{"formula": "SnPtMg", "sg": "F-43m", "xc": "the relaxation of a second structure type (r2SCAN)", "calculated change of the functional's gap to the PbFCl-type form [eV]": 0.00, "change of volume to the PbFCl-type form [%]": -8.6}
{"formula": "Hf4NbSn3", "sg": "I4/mcm", "xc": "r2SCAN+DMFT at 600 K with a fixed double counting, paramagnetic", "paramagnet's gap by DMFT [eV]": 0.0, "mass enhancement by DMFT": 1.03, "electronic heat capacity coefficient γ by DMFT, per formula unit [mJ/(mol K²)]": 13.6, "instantaneous local moment by DMFT [μB]": 1.732, "lasting local moment by DMFT [μB]": 0.12}